First-principles data

Within HSE, wolframite-type manganese molybdate is found to have a calculated smallest direct band-gap energy E_g,dir of 2.25 eV and a calculated band gap with SOC of 2.15 eV. Within HSE, Hg2GeSiAs4 [I-4] is found to have a calculated smallest direct band-gap energy E_g,dir of 0.08 eV and a calculated band gap with SOC of 0.00 eV. Within HSE, LaZnPO [P4/nmm] is found to have a calculated smallest direct band-gap energy E_g,dir of 1.48 eV, a calculated band gap with SOC of 1.44 eV, a density of 5.74 g/cc and a ΔE vs. competing phases of -102 meV atom⁻¹. When it is measured, the band gap is 1.5 eV (approximate). Within HSE, ordered BiTe0.5S2.5 [Pmmn] is found to have a calculated smallest direct band-gap energy E_g,dir of 0.85 eV. FeSbSe [P21/c] was studied in HSE, where its calculated smallest direct band-gap energy E_g,dir equals 1.45 eV and its calculated band gap with SOC equals 1.17 eV. Within r²SCAN, LiCu3Ru2O6 [C2/m] is found to have a calculated smallest direct band-gap energy E_g,dir of 0.44 eV. Ag2ZnSiSe4 [Pc] was studied in HSE, where its calculated smallest direct band-gap energy E_g,dir equals 2.12 eV and its calculated band gap with SOC equals 2.04 eV. Within HSE, BaAg2Te2 [Pnma] is found to have a calculated smallest direct band-gap energy E_g,dir of 1.47 eV. RbAlI3 [P21/c] was studied in HSE, where its calculated smallest direct band-gap energy E_g,dir equals 4.03 eV and its calculated band gap with SOC equals 3.79 eV. YInTe2 [R-3m] was studied in HSE, where its calculated smallest direct band-gap energy E_g,dir equals 1.24 eV and its calculated band gap with SOC equals 0.16 eV. DySbTe3 [P2/m] was studied in HSE (remark: 4f levels left out), where its calculated smallest direct band-gap energy E_g,dir equals 1.06 eV and its calculated band gap with SOC equals 0.74 eV. Within HSE, iron(II) oxide [C2/c] is found to have a calculated smallest direct band-gap energy E_g,dir of 2.29 eV, a density of 5.85 g/cc and a ΔE vs. competing phases of -11 meV atom⁻¹. In experiments on FeO (cubic, Fm-3m), the density is 5700 kg/m³ (298 K).